Simulation summary

Formula, Space group, System, Method, Remark, Result
4H-silicon carbide, -, "(As_Si + O_i) complex, 4H polytype, charge +1, C1 symmetry, local vibrational mode: the only one, an asymmetric C-O-Si stretch", PBEsol at r2SCAN's lattice, -, wave number within the harmonic approximation 1290 cm-1
β-Si3N4(0001) functionalized with NH2 at 6.0/nm² and NH at 6.0/nm², -, "band of the symmetric C-H stretch of CH3 bonded to O (one mode per cell) at the reacting site after the step N-H* + Hf(MeCp)2Me(OMe) → N-Hf(MeCp)2(OMe)* + CH4, 1.5 nm² surface cell", rev-vdW-DF2, such values missed their lab check in r2SCAN+rVV10; the product may have lower forms, wave number (harmonic) 2873 cm-1
"Si(111), with one H on each top Si atom", -, "band of the antisymmetric Mo-O stretch of O bonded to Mo (one mode per cell) at the reacting site after the step Si-H* + MoO2Cl2 → Si-MoO2Cl* + HCl, 1.2 nm² cell", GGA-PBEsol, the product may have lower forms, wave number (harmonic) 963 cm-1
InGaZnO4, P2/m, "Al on Ga's site next to interstitial O, Ga and Zn ordered in rows, charge +1, C1 but nearly Cs symmetry, local vibrational mode: the 2nd highest of 3", r²SCAN, "its lab check passed, but had no case like this; a nearby empty level may soften the modes too much; may lie within the host's longitudinal optical band", wave number within the harmonic approximation 719 cm-1
monoclinic HfO2, P21/c, "In on Hf's site next to S on O's site, charge +3, at a 4-fold site of O, C1 symmetry, local vibrational mode: the highest of 2, mainly a stretch of O-S", RPBE at r2SCAN's lattice, "its lab check passed, but had no case like this; may lie within the host's longitudinal optical band", wave number within the harmonic approximation 836 cm-1
hydroxylated (101) face of α-cristobalite SiO2 with 4.9 OH nm⁻² present as single silanols, -, "band of the Hf-O stretch of OH bonded to Hf (the lower in wavenumber of 2 such; one mode per cell) at the reacting site after the step Hf-O-H* + SiCl4 → Hf-O-SiCl3* + HCl (earlier: HfCl4 binds at O-H and loses Cl as HCl, then H2O replaces the grafted group's Cl with OH, releasing HCl (three times)), 1.6 nm² surface cell", GGA-PBEsol, such values missed their lab check in r2SCAN+rVV10; the product may have lower forms, wave number (harmonic) 541 cm-1
C, Fd-3m, "interstitial C next to interstitial H, charge +1, Cs symmetry, local vibrational mode: the 2nd highest of 6 found about its light atoms", HSE06 at r2SCAN's lattice, -, wave number within the harmonic approximation 1888 cm-1
"Ge(100)-(2×1), with one H on each dimer atom", -, "band of the rock of CH2 bonded to C and N (mixed with the rock of CH3 bonded to C; the lower in wavenumber of 2 such; 2 modes per cell) at the reacting site after the step Ge-H* + Hf(NEtMe)4 → Ge-Hf(NEtMe)3* + HNEtMe, 1.3 nm² cell", r2SCAN+rVV10, the product may have lower forms, intensity-weighted harmonic frequency ΣI_iω_i/ΣI_i 807 cm-1; harmonic band position after H → D exchange 593 cm-1